First-principles data

## slab model of the orthorhombic Pbcn ZrO₂ (100) surface (free-standing, 6 cation layers), O exchanged for NH on both surfaces at 1 per 29 Å² each, indexed to lattice parameters 5.0, 5.6 and 5.2 Å
r²SCAN+rVV10 results
remark: not checked against measurements; the Pbcn crystal isn't quite a minimum; it may have no barrier to the lower form; only metastable
mean bond length of OH bound to 1 cation (at the surface): 2.00 Å
mean Bader charge of OH bound to 1 cation (at the surface): -0.68 e